First-principles data

With r2SCAN meta-GGA, we obtain for Co in an interstitial position in Al$_{4}$In$_{2}$O$_{9}$ [P$\bar{3}$c1] a net cell magnetic moment change ΔM for one added Co atom of 2.03 μB. With r2SCAN meta-GGA, we obtain for Co in an interstitial position in Ni$_{2}$GeSi [P2$_{1}$/m] a net cell magnetic moment change ΔM for one added Co atom of 0.00 μB. With r2SCAN meta-GGA, we obtain for Co in an interstitial position in GaBeIr$_{2}$ [Fm$\bar{3}$m] a net cell magnetic moment change ΔM for one added Co atom of 2.48 μB. Calculations on Co in an interstitial position in Zn$_{4}$MgTe$_{5}$ [P3m1] with r2SCAN+rVV10 yield a net cell magnetic moment change ΔM for one added Co atom of 1 μB.